hexagonal close-packed Zn (under 20 GPa pressure) was studied in PBEsol, where its volume strain ε_V equals -15.11 %.

tetragonal MgH₂ (under 7.5 GPa pressure) was studied in PBEsol, where its volume strain ε_V equals -11.37 %.

Within PBEsol, tetragonal NaZnSb (P4/nmm, no. 129) (under 2 GPa pressure) is found to have a volume strain ε_V of -5.175 %.

Within PBEsol, hcp Cd (under 2 GPa pressure) is found to have a volume strain ε_V of -2.922 %.